Computed values

clean (0001) facet of Ru, reaction Hf(NMe2)4 → C8H23HfN4* + H* (by C-H scission; Hf(NMe2)4 = tetrakis(dimethylamido)hafnium) at a full inhibitor layer of butyl(dimethylamino)dimethylsilane (bound by SiMe2(nBu)(NMe2) → SiC8H20N* + ½ H2; 1.9 per nm²), less one molecule per cell,, 1.57 nm² periodic slab, gas held at 10 Pa | transition-state theory on r2SCAN+rVV10 (remark: not checked against measurements; a higher saddle may lie on the way; an unconfirmed saddle; no path to this product was searched; the inhibitors move aside, over an unknown barrier; with estimated vibrations) | log10 of the rate constant of the reverse reaction in s⁻¹ at 250 °C: 6.1
bare TiN(100), MoO2Cl2 adsorbed on a full inhibitor layer of hexafluoroacetylacetone (enol) (bound by Hhfac → C5HO2F6* + ½ H2; 2.8 per nm²), less one molecule per cell,, 1.78 nm² cell, gas at 10 Pa | transition-state theory on optB88-vdW//r2SCAN+rVV10 (remark: not checked against measurements; its electronic state is in doubt; with estimated vibrations) | log10 of the equilibrium fractional coverage by the intact molecule at 400 °C, ignoring reactions: 0.0
hydroxylated monoclinic HfO2(-111) slab with a terminal OH density of 2.3 nm⁻² and a bridging OH density of 2.3 nm⁻², bis(ethylcyclopentadienyl)ruthenium adsorbed, lateral cell area: 1.31 nm² | transition-state theory on HSE06-D3(BJ)//r2SCAN+rVV10 (remark: not checked against measurements) | Arrhenius activation energy Ea,des for desorption of the intact molecule, T = 250 °C: 1.18 eV | log10 of the molecular desorption rate constant in s⁻¹ at 150 °C: 3.7 | log10 of the molecular desorption rate constant in s⁻¹ at 250 °C: 6.4 | log10 of the molecular desorption rate constant in s⁻¹ at 350 °C: 8.2 | log10 of the molecular desorption rate constant in s⁻¹ at 450 °C: 9.5
α-cristobalite SiO2(101) with a surface Si-H density of 4.9 nm⁻², reaction Si-H* + Hf(NEtMe)4 → Si-Hf(NEtMe)3* + HNEtMe (Hf(NEtMe)4 = tetrakis(ethylmethylamido)hafnium), lateral cell area: 1.63 nm² | r2SCAN+rVV10 (remark: this method missed its lab check on barriers) | transition-state energy relative to the adsorbed state: 1.31 eV | transition-state energy referenced to the reactants at infinite separation: 0.63 eV
clean (110) facet of W, reaction C4H9S* + NH3 → BuSH + NH2* at a full inhibitor layer of butanethiol (bound by BuSH → C4H9S* + ½ H2; 6.1 per nm²), 1.48 nm² periodic slab, gas held at 10 Pa | transition-state theory on optB88-vdW//r2SCAN+rVV10 (remark: r2SCAN+rVV10 missed its lab check on layers' densities and losses) | log10 of the rate constant of the reverse reaction in s⁻¹ at 250 °C: 7.1 | Arrhenius activation energy for product desorption into the gas phase at 250 °C: 1.09 eV | 250 °C desorption rate constant of the gaseous product, as log10(k/s⁻¹): 8.0 | log10 of the fraction of impinging molecules that react at 250 °C: -15.3
clean (111) facet of Cu, reaction [C4H9S]* + Si(NCO)4 → NCO* + [C4H9S]Si(NCO)3 at a full inhibitor layer of butanethiol (bound by BuSH → C4H9S* + ½ H2; 6.1 per nm²), 1.48 nm² periodic slab, gas held at 10 Pa | transition-state theory on optB88-vdW//r2SCAN+rVV10 (remark: not checked against measurements; a surface atom is drawn up, over an unknown barrier; an inhibitor lifts off the surface, over an unknown barrier; from a constrained structure, not a true saddle; the final products' energy is unknown; with estimated vibrations) | log10 of the site-normalised net rate (s⁻¹) at 150 °C, parallel reactions not considered: -42.0 | log10 of the site-normalised net rate (s⁻¹) at 250 °C, parallel reactions not considered: -34.3 | log10 of the site-normalised net rate (s⁻¹) at 350 °C, parallel reactions not considered: -29.1